Q: What does BKS (force field) give for the (001) surface of stishovite (SiO2) [P42/mnm] (8.1 Å film)?
A: The surface energy is 4.2 J/m2.
When SiO2 (amorphous, fused silica) is measured, the mean surface energy is 0.3 J/m² (approximate, solid-vapour).

Q: What does DFT-PBE give for Mg2PdPt(010) [C2/m] (film thickness 4.5 Å)?
A: The computed band gap is 0.0 eV.

Task: estimate the HSE06+D3(BJ) result for the (10-10) surface plane of cadmoselite (CdSe) (film thickness 7.6 Å).
Answer: electron affinity 4.1 eV
Measurements on CdSe (wurtzite, P63mc) find an electron affinity of 4.95 eV (300 K).

Task: estimate the PET-OMat-S (machine-learned potential) result for In3GaSbN3 [Pm].
Answer: volume 18 Å³/atom

Task: estimate the r2SCAN+D3(BJ) result for CdZn3S4 [Amm2].
Answer: volume 22 Å³/atom

Q: What does DFT-PBEsol give for In2NP(11-20) [P3m1] (film thickness 9.5 Å)?
A: The electron affinity is 4.7 eV.

Q: What does DFT-PBEsol give for HfSi6Ta2(001) [C222] (film thickness 19.9 Å)?
A: The computed band gap is 0.0 eV.

Q: What does PBE+rVV10L give for a neutral vacant Zr site (Va_Zr) in Al6VZr [P4/mmm] (32-atom cell, μi = μi(pure element)) (remark: doubtful: it includes the strain energy of another functional's geometry)?
A: The defect formation energy is 1.8 eV.